Calculated properties

According to N12, the (10-10) surface of MgAgCl3 in P-31m (5.7 Å thick) has a calculated minimum direct band gap of 3.552 eV.
At the r2SCAN level, the (001) surface of Cu2InSi in P21/m (12.5 Å film) shows a mean density of states in a window of roughly ±0.2 eV centred on E_F of 0.340 states/eV per atom.
According to HSE12s, Cd_Al (3-fold site) in Ba2Sr3Al5Sn in P-6m2 (site fraction 1/20) (remark: doubtful) has a mean density of states in a window of roughly ±0.4 eV centred on E_F of 0.306 states/eV per atom.
At the optB88-vdW level, Ga_Hg (site 3 of 4) in Hg4Zn3Se2Te5 in Cm (site fraction 1/12) shows a calculated occupied-unoccupied gap of 0.000 eV.